Calculated properties

crystal & symmetry & case & theory & remark & result \\
\hline
amorphous In-Ga-Zn-O (In:Ga:Zn = 1:3:6) & - & Zn atom (bonded to 5 O; 3.63 Å from the defect) at an O vacancy holding one H (charge -1; as H on metal; the missing O was bonded to 1 Ga and 3 Zn; nearest metals Zn at 1.9 Å, Zn at 2.0 Å, Ga at 2.1 Å, Zn at 2.7 Å and Ga at 2.8 Å) & HSE06 on r2SCAN geometries & such values missed their lab check; a learned potential made the glass; metals trap two of the electrons, and in HSE06 such forms are almost never as stable as charge +1 & quadrupole coupling C_Q of ⁶⁷Zn 18.8 MHz \\
zincblende gallium antimonide & F-43m & vanadium at the gallium position, total spin moment of 2 μB in the 0 charge state and 3 μB in the -1 charge state & HISS & such barriers missed their lab check, and real ones can be far lower & Marcus capture barrier (electron capture at charge 0) 0.58 eV; classical capture barrier from the configuration-coordinate curves (hole capture at charge -1) 0.13 eV; Marcus capture barrier (hole capture at charge -1) 0.13 eV \\
ordered Mg0.125Zn0.875Se & F-43m & hydrogen interstitial defect, atomically ordered alloy, each species in equilibrium with its pure elemental phase & rev-vdW-DF2 with HSE06 band edges & a lower state may be missing; not checked against measurements & formation energy with Fermi level in mid gap 1.27 eV; most stable charge with Fermi level in mid gap 1 e \\
molybdenum disilicide & I4/mmm & molybdenum vacancy defect & PBEsol & the same calculation in r2SCAN missed its lab check on diffusion in compounds; a lower path may exist; uses lower magnetic states in which it wasn't relaxed & migration barrier (in the basal plane) 5.58 eV; migration barrier (along c) 7.28 eV \\
hafnium orthosilicate & I4_1/amd & scandium at the hafnium position, charge 0, spin 1/2, about C1 symmetry, nucleus: O with 1 Si at 1.61 Å and 2 Hf at 2.12 to 2.26 Å, 2.63 Å from the atom with the most spin & r2SCAN on HSE06 geometries & a lower, rearranged state exists & quadrupole coupling eQVzz/h of ¹⁷O -2.05 MHz; net spin on the atom (in its Voronoi cell) 0.054 electrons \\
Si2H6 on the bare (111) surface of bixbyite In2O3 & - & intact molecule, surface coverage 0.56 nm^-2 & r2SCAN+rVV10 & at best metastable, as a reacted form is lower in r2SCAN+rVV10 & deformation energy of the surface 0.03 eV; deformation energy of the adsorbate 0.12 eV; interaction energy of the deformed adsorbate and surface -0.86 eV; nonlocal dispersion term of the adsorption energy -0.29 eV \\
protonolysis reaction GaF2I(g) + HI(g) → GaFI2(g) + HF(g) & - & - & ωB97X-D3(BJ) & - & Ga-I distance (new bond in the first product) 2.43 Å; Ga-I Mayer bond order (new bond in the first product) 1.19; Hirshfeld charge on the Ga in the first product 0.46 e; H-F distance (new bond in the second product) 0.93 Å; H-F Mayer bond order (new bond in the second product) 0.97 \\
amorphous In-Ga-Zn-O (In:Ga:Zn = 3:1:2) & - & In atom (neighbours O at 2.13, 2.20, 2.23 and 2.27 Å; H at 1.79 Å; nearest metal Ga at 2.97 Å; 1.79 Å from the defect) at an O vacancy with one H 2.7 Å away (charge 0; as H on metal; the missing O was bonded to 1 In, 1 Ga and 2 Zn; the metals nearest to the vacant site are Ga at 1.7 Å, In at 2.0 Å, Zn at 2.8 Å, Zn at 3.0 Å and Zn at 3.0 Å) & r2SCAN & a learned potential made the glass; it may ionize in a larger cell; this form is never the stable one in HSE06 & net s spin on the atom (in its PAW sphere) 0.014 electrons; net p spin on the atom (in its PAW sphere) 0.053 electrons; net d spin on the atom (in its PAW sphere) 0.015 electrons \\
gas-phase dissociative ionization e⁻ + Se(NMe2)(OH) → Se(OH) + NMe2⁺ (rearranged) + 2 e⁻ & - & - & CCSD(T)//ωB97X-D3(BJ) & not checked against measurements & thermochemical threshold energy at 0 K 8.05 eV \\
amorphous In-Ga-Zn-O (In:Ga:Zn = 4:1:1) & - & In atom (bonded to 6 O; 2.67 Å from the defect) at two interstitial H from a split H2 (charge 0; as one H on metal and a hydroxyl; the metals nearest to either H are In at 1.8 Å, In at 2.6 Å, In at 2.6 Å, In at 2.6 Å and In at 2.7 Å) & r2SCAN & not checked against measurements; a learned potential made the glass; with the core hole its sign may differ & initial-state In 1s binding-energy shift (relative to its element's mean in the defect-free film) 0.20 eV; initial-state In 1s binding-energy shift (relative to the same atom without the defect) 0.06 eV \\
purple gold & Fm-3m & solute Mg atoms, chemical potentials bounded by the elemental phases or spontaneous vacancy formation, competing compounds not considered & r2SCAN & this method missed its lab check & equilibrium activation energy of diffusion by Al vacancies, from its most stable site (Au-rich) 2.24 eV; equilibrium activation energy of diffusion by Al vacancies, from its most stable site (Al-rich) 2.96 eV \\
rutile stannic oxide & - & defect pair of nitrogen at the oxygen position and nitrogen at the oxygen position, charge -1, spin 1/2, about Cs symmetry, nucleus: Sn with 1 N at 2.02 Å and 5 O at 2.08 to 2.10 Å, 4.18 Å from the atom with the most spin, mean of 2 alike & HSE06 & the isotropic part lacks core polarization & isotropic ¹¹⁹Sn hyperfine coupling a 32.2 MHz; axial ¹¹⁹Sn hyperfine coupling b (A∥ = a + 2b) 0.60 MHz \\
low-cristobalite SiO2(101) carrying 4.9 single (Q³) SiOH groups per 100 Å² & - & reaction Si-O-H* + SiCl4 → Si-O-SiCl3* + HCl (next cycle's ligand exchange; following O-H* + SiCl4 → O-SiCl3* + HCl and then O-SiCl3* + H2O → O-SiCl2(OH)* + HCl and then O-SiCl2(OH)* + H2O → O-SiCl(OH)2* + HCl and then O-SiCl(OH)2* + H2O → O-Si(OH)3* + HCl; the grafted Si is bonded to one O of the surface), 1.63 nm² surface cell & transition-state theory on r2SCAN+rVV10 & this method missed its lab check on barriers; a higher saddle may lie on the way & log10 of the rate constant of crossing the barrier in s⁻¹ (from the adsorbed state, 300 °C) 5.1; log10 of the rate constant of crossing the barrier in s⁻¹ (from the adsorbed state, 400 °C) 6.1 \\
ZB gallium(III) arsenide & - & defect pair of tin at the gallium position and an arsenic-on-gallium antisite defect, charge 0, spin 1/2, about Cs symmetry, nucleus: As with 3 As at 2.51 Å, part of the defect and with the most spin & PBEsol on HSE06 geometries & - & quadrupole coupling eQVzz/h of ⁷⁵As -160 MHz; net spin on the atom (in its Voronoi cell) 0.300 electrons \\
amorphous In-Ga-Zn-O (In:Ga:Zn = 1:4:1) & - & O atom (bonded to 2 In, 1 Ga and 1 Zn; to 1 In, 1 Ga and 1 Zn without the defect; 2.54 Å from the defect) at an O vacancy with one H 2.0 Å away (charge -1; as H on metal; the missing O was bonded to 1 In and 2 Ga; the metals nearest to the vacant site are Ga at 1.5 Å, In at 1.6 Å, Ga at 2.3 Å, Ga at 3.3 Å and Zn at 3.6 Å) & HSE06 on r2SCAN geometries & such values missed their lab check; a learned potential made the glass; metals trap two of the electrons, and in HSE06 such forms are almost never as stable as charge +1 & quadrupole coupling C_Q of ¹⁷O -4.18 MHz \\
alpha-gallium(III) nitride & - & defect pair of a nitrogen vacancy defect and manganese at the gallium position, net charge -1, spin quantum number 2, approx. C1 local symmetry & DD-PBE0 on HSE06 geometries & may be spin-contaminated & net spin on all the Ga atoms -0.25 electrons; net spin on all the Mn atoms 4.21 electrons; net spin on all the N atoms 0.04 electrons \\
RuAl & Pm-3m & randomly placed interstitial B atoms, 11.8 per 100 lattice sites, atoms at rest, averaged over directions & LDA + Kubo-Greenwood on PBEsol geometries & not checked against measurements & residual resistivity 40.8 μΩ cm; residual resistivity per defect concentration 3.5 μΩ cm per % of sites \\
N vacancy with added S near the interface of SiO2 on the polar faces of GaN & - & 1.3 Å deep in GaN, interface 1, Ga-face (0001) GaN/SiO2 & HISS & one site in one model; the defect moves or rebonds away from this site; includes a wider rearrangement of the stack; a lower state of another sort isn't counted; its rebonding leaves an atom further out short of a bond; not checked against measurements & binding energy (positive if bound) relative to a free S atom (Fermi level at the VBM of GaN) 0.88 eV; binding energy (positive if bound) relative to a free S atom (Fermi level at mid-gap of GaN) 4.93 eV \\
amorphous Ga-Zn oxide (Ga:Zn = 2:1) & - & O atom (neighbours Ga at 1.85 Å (which has 4 O), Ga at 1.92 Å (4 O), Zn at 1.95 Å (3 O); 1.98 Å from the defect) at an O vacancy (charge +2; the missing O was bonded to 2 Ga and 1 Zn; nearest metals Ga at 2.3 Å, Zn at 2.3 Å, Ga at 2.4 Å, Ga at 3.1 Å and Ga at 3.4 Å) & r2SCAN with a full core hole & such values missed their lab check; a learned potential made the glass & shift of the onset of the O K-edge absorption (relative to the same atom without the defect) 0.29 eV; shift of the centroid of the O K-edge absorption (relative to the same atom without the defect) -0.18 eV \\
rocksalt magnesia & - & oxygen self-interstitial, total spin moment of 1 μB in the -1 charge state and 0 μB in the -2 charge state & HISS & one charge is never the lowest (negative U); one vibration describes it poorly; such values missed their lab check & Huang Rhys factor (charge -1, from the geometry of charge -2) 59; effective phonon energy (charge -1, along the -1/-2 configuration coordinate) 41 meV; Huang Rhys factor (charge -2, from the geometry of charge -1) 56; effective phonon energy (charge -2, along the -1/-2 configuration coordinate) 49 meV; emission width at 0 K (hole capture at charge -2) 0.61 eV \\
vacancy-compensated, anion-doped Pca2₁ HfO2 with N on 3.12% of anion sites and 1.56% of O sites empty & - & sharing the in-plane lattice of the polar phase's (111) film at +2% biaxial strain, in the orientation where its own energy is lowest, Hf32O61N2 computational cell & HSE06 on r2SCAN+rVV10 geometries & not checked against measurements & highest filled level relative to the polar Pca21 film's (aligned at the anions) 0.00 eV; lowest empty level relative to the polar Pca21 film's (aligned at the anions) 0.00 eV \\
amorphous In-Zn-O with In:Zn = 2:1 & - & In atom (neighbours O at 2.17, 2.18, 2.20, 2.24 and 2.27 Å; H at 1.84 Å; nearest metal In at 3.22 Å; 1.84 Å from the defect) at interstitial H (charge -1; as H on metal; nearest metals In at 1.8 Å, In at 2.0 Å, Zn at 2.9 Å, Zn at 3.1 Å and In at 3.4 Å) & r2SCAN & such values missed their lab check, which had only other elements; a learned potential made the glass; usually not the lowest form at this charge & quadrupole coupling C_Q of ¹¹⁵In 153 MHz; field-gradient asymmetry η 0.78 \\
loss of an H atom from surface-bound Mo((CH3)3CN)2(N(CH3)2)2, leaving Mo((CH3)3CN)2(CH3NCH2)(N(CH3)2)* and H* on Mo(110) with a 14.3 Zn/nm² precoverage & - & 1.75 nm² surface supercell & r2SCAN+rVV10//rev-vdW-DF2 & the same calculation in rev-vdW-DF2 missed its lab check on clean surfaces' barriers; it binds differently on the clean surface & energy of the transition state less that on the clean surface, both relative to the gas 4.77 eV \\
Al-site-doped AlP (F-43m) with 7.6×10²⁰ Zn atoms per cm³ (3.12% of that sublattice) & - & regularly spaced neutral dopants, constrained to the pristine r2SCAN cell, no SO coupling & TASK on r2SCAN geometries & the same calculation in HSE06 missed its lab check & calculated change in the band gap on doping (between the host-like band edges) -0.062 eV \\
amorphous In-Zn-O with In:Zn = 1:1 & - & O atom (bonded to 2 In and 2 Zn at 1.98 to 2.23 Å), undefected host, quenched structure no. 5 & r2SCAN with semicore states & such values missed their lab check; a learned potential made the glass & quadrupole coupling C_Q of ¹⁷O -2.22 MHz \\
clean monoclinic HfO2(001) surface & - & surface Hf atom (bonded to 5 O, and to N of the adsorbate; 0.6 Å below the adsorbate-free surface's top heavy atom; one of 2 alike) beside intact adsorbed Hf(NMe2)4, 0.95 nm⁻² coverage & PBEsol ΔSCF on r2SCAN+rVV10 geometries & its lab check passed, but had no case like this; the surface is metastable, as it has a lower form; partly dissociated, with a bond stretched by over 18%; includes a rearrangement of the slab; less sure for a transition metal in a compound & core-level Hf 4f7/2 binding-energy shift (relative to the substrate's own line) -0.30 eV \\
Hf0.5Zr0.5O2 (polar orthorhombic Pca2₁) doped with Be on 3.12% of the cation sublattice and charge-balanced by vacancies on 1.56% of O sites & - & film orientation (111), biaxial strain -2%, one Zr16Hf15BeO63 SQS, switching path: uniform, via tetragonal & HSE06 on r2SCAN+rVV10 geometries & not checked against measurements; the tetragonal structure is distorted & switching barrier 29.1 meV per formula unit \\
amorphous In-Zn-O with In:Zn = 5:1 & - & O atom (of a hydroxyl; neighbours Zn at 2.06 Å (which has 4 O), In at 2.23 Å (6 O), In at 2.28 Å (5 O); H at 0.982 Å; 0.98 Å from the defect) at interstitial H (charge +1; as a hydroxyl; nearest metals In at 2.4 Å, Zn at 2.5 Å, In at 2.6 Å, Zn at 2.9 Å and In at 3.2 Å), spectrum broadened by 1 eV, photon energies calibrated using the experimental ZnO peak & LAK with a full core hole on r2SCAN geometries & such values missed their lab check; a learned potential made the glass & onset of the O K-edge absorption (where the cross-section reaches 0.25 Mb) 533.37 eV; centroid of the O K-edge absorption (over 528 to 548 eV) 539.35 eV; peak energy of the O K-edge absorption (1st of 2 peaks) 536.1 eV; peak energy of the O K-edge absorption (2nd of 2 peaks) 545.8 eV \\
Pt(CH2CHCH2)2 adsorbed on Si-terminated PtSi(011) (axes b < a < c) precovered with 3.8 N(CH3)2 per nm² & - & 1.58 nm² cell & r2SCAN+rVV10//rev-vdW-DF2 & the same calculation in rev-vdW-DF2 missed its lab check on clean surfaces; it binds differently on the clean surface & change in adsorption energy from the clean surface (positive if weaker) 2.07 eV \\
amorphous In-Ga-Zn oxide (In:Ga:Zn = 2:1:3) & - & O atom (bonded to 1 In, 1 Ga and 2 Zn; 3.59 Å from the defect) at interstitial H (charge -1; as H on metal; nearest metals In at 1.8 Å, Ga at 1.9 Å, Zn at 2.5 Å, Zn at 3.2 Å and In at 3.3 Å) & r2SCAN & such values missed their lab check; a learned potential made the glass; usually not the lowest form at this charge; includes a lasting rearrangement of the glass & quadrupole coupling C_Q of ¹⁷O 3.40 MHz; field-gradient asymmetry η 0.67 \\
monoclinic ZrO2 & P21/c & Cl on O's site next to Nb on Zr's site, charge -1, spin 1/2, on the O site with 3 Zr at a mean 2.09 Å, about C1 symmetry, nucleus: Zr with 7 O at 2.11 to 2.31 Å, 3.02 Å from the atom with the most spin & PBEsol on HSE06 geometries & - & net spin on the atom (in its Voronoi cell) -0.004 electrons \\
aqueous conversion of [Sn(C6H4O7)(H2O)]²⁻ (distorted seesaw, singlet, ligand bound by 1 alcohol O and 2 carboxyl O) to [Sn(C6H4O7)(H2O)]²⁻ (trigonal pyramidal, singlet, ligand bound by 1 alcohol O and 1 carboxyl O) & - & ligand, in any protonation state: citrate & r2SCAN-D4/SMD//B3LYP-D4 with no outer waters & not checked against measurements & standard Gibbs energy change at 25 °C 30.0 kJ/mol \\